First-principles data

YPdAu$_{2}$ in Pmmn, #59, (100) surface, YPdAu$_{2}$ termination above YPdAu$_{2}$ by DFT-r2SCAN => outward relaxation of surface Y atoms relative to the slab center -0.04 Å, outward relaxation of surface Pd atoms relative to the slab center -0.14 Å, outward relaxation of surface Au atoms relative to the slab center 0.02 Å
R-niobium pentoxide in C2/m, #12, (100) surface, O termination above NbO by DFT-r2SCAN => outward relaxation of surface O atoms relative to the slab center -0.10 Å
ScCo$_{2}$ in Fd-3m, #227, (111) surface, half a layer of Co termination above Sc by DFT-r2SCAN => outward relaxation of surface Co atoms relative to the slab center -0.22 Å
tantalum disulfide in R-3m, #166, (0001) surface, S termination above Ta, S and S by r²SCAN+rVV10 => outward relaxation of surface S atoms relative to the slab center 0.01 Å
Ba$_{3}$B$_{6}$O$_{11}$F$_{2}$ in P2$_{1}$, #4, (100) surface, O termination above 2 Ba by DFT-r2SCAN => outward relaxation of surface O atoms relative to the slab center 0.07 Å
Ba2PdO2F2 in I4/mmm, (001) surface, ending in half a plane of F over Ba by DFT-r2SCAN => outward relaxation of surface F atoms relative to the slab center -0.84 Å
La$_{6}$PtSn$_{2}$ in P-62m, #189, (10-10) surface, La termination above Sn and La by DFT-r2SCAN => outward relaxation of surface La atoms relative to the slab center -0.04 Å
WMo$_{3}$ in Cmcm, #63, (110) surface, 2 Mo termination above WMo by DFT-r2SCAN => outward relaxation of surface Mo atoms relative to the slab center -0.19 Å
potassium hexafluoroarsenate in R-3, #148, (11-20) surface, F termination above F and F by DFT-r2SCAN => outward relaxation of surface F atoms relative to the slab center 0.03 Å
AgTeO$_{2}$(NO$_{3}$) in Pbcn, #60, (120) surface, half a layer of Ag$_{2}$O$_{4}$ termination above O, O, Te, O, N, N, O, Te, O, O, Ag$_{2}$O$_{4}$ and O by DFT-r2SCAN => outward relaxation of surface Ag atoms relative to the slab center -0.22 Å
Ni7Pt in Fm-3m, (110) surface, ending in half a plane of Ni over Ni3Pt by DFT-r2SCAN => outward relaxation of surface Ni atoms relative to the slab center -0.17 Å
LaBiIn$_{2}$Se$_{4}$ in P2/m, #10, (10-1) surface, half a layer of BiIn termination above Se by r²SCAN+rVV10 => outward relaxation of surface Bi atoms relative to the slab center -0.13 Å, outward relaxation of surface In atoms relative to the slab center -0.43 Å
Y$_{2}$AlGe$_{3}$ in Pnma, #62, (101) surface, Y termination above Y and Ge by DFT-r2SCAN => outward relaxation of surface Y atoms relative to the slab center -0.33 Å
MgHf$_{2}$In$_{3}$ in Cmmm, #65, (110) surface, half a layer of In termination above In and Hf by DFT-r2SCAN => outward relaxation of surface In atoms relative to the slab center -0.10 Å
perovskite calcium iridate, (100) surface, 2 O termination above Ca by DFT-r2SCAN => outward relaxation of surface O atoms relative to the slab center 0.06 Å
AuP$_{10}$ in P-1, #2, (-111) surface, Au$_{2}$P termination above 2 P by r²SCAN+rVV10 => outward relaxation of surface Au atoms relative to the slab center -0.44 Å, outward relaxation of surface P atoms relative to the slab center 0.06 Å
SrSmCuS$_{3}$ in Pnma, #62, (100) surface, S termination above Sm and S by DFT-r2SCAN => outward relaxation of surface S atoms relative to the slab center -0.27 Å
ZnIrF6 in R-3, (0001) surface, ending in half a plane of Zn over 3 F by DFT-r2SCAN => outward relaxation of surface Zn atoms relative to the slab center -1.99 Å
Cu2C5NH4SCl in Pc, (010) surface, ending in Cl over Cu and Cu by DFT-r2SCAN => outward relaxation of surface Cl atoms relative to the slab center 0.28 Å
Zr$_{3}$Fe in C2/m, #12, (001) surface, Zr termination above Fe by DFT-r2SCAN => outward relaxation of surface Zr atoms relative to the slab center -0.31 Å
Fe$_{3}$Al$_{8}$ in C2/c, #15, (10-1) surface, 2 Al termination above Al by DFT-r2SCAN => outward relaxation of surface Al atoms relative to the slab center -0.22 Å
La2Zn2O5 in Pnma, (001) surface, ending in 2 O over 2 O, O and Zn by DFT-r2SCAN => outward relaxation of surface O atoms relative to the slab center -2.35 Å
palladium selenite in P2$_{1}$/m, #11, (001) surface, Se termination above 2 O by r²SCAN+rVV10 => outward relaxation of surface Se atoms relative to the slab center 0.00 Å
calcium pyroniobate in Cmc2$_{1}$, #36, (110) surface, O termination above Nb and O by DFT-r2SCAN => outward relaxation of surface O atoms relative to the slab center 0.16 Å